Crystal, Space group, Functional, Result
tetragonal Y2CuAu4Ga3, #115, r²SCAN, mean Bader effective charge Q_B of Y 1.83 e; mean Bader effective charge Q_B of Cu 0.02 e; mean Bader effective charge Q_B of Au -1.16 e; mean Bader effective charge Q_B of Ga 0.32 e
hexagonal Am2Ge, #189, r²SCAN, magnetization M 4.7 μB/atom
tetragonal Ba2MgGa7, #115, r²SCAN, free-carrier plasma energy without interband screening 3.65 eV; minimum unscreened plasma energy over polarizations 2.11 eV; lowest plasmon energy ħω_pl 11.96 eV; α_s (opaque sample) 40 %; light transmittance τ_v of a 10 nm layer 18 %; hyperbolic window width 0.00 eV
monoclinic Ba2TiS4, #11, r2SCAN+rVV10, C46 -4.1 GPa
tetragonal ordered TiIn0.2Al0.8, #123, r²SCAN, first-neighbor distance r(Ti–Al) 2.80 Å; d_NN(In–In) 2.85 Å
orthorhombic BaB2S3O13, #62, r²SCAN, C11 84.8 GPa; C12 10.5 GPa; C13 15.2 GPa; C22 58.9 GPa; C23 4.6 GPa; C33 133 GPa
monoclinic Nb4CTe5, #12, r²SCAN, Im ε_inter at ħω = 0.5 eV 29; Im ε_inter at ħω = 0.75 eV 25; Im ε_inter at ħω = 1 eV 22; Im ε_inter at ħω = 1.25 eV 18; Im ε_inter at ħω = 1.5 eV 16; Im ε_inter at ħω = 2 eV 13
orthorhombic SrPd5Ag7, #44, r²SCAN, first-neighbor distance r(Pd–Ag) 2.70 Å; d_NN(Pd–Pd) 2.70 Å; d_NN(Ag–Ag) 2.77 Å; first-neighbor distance r(Sr–Ag) 3.20 Å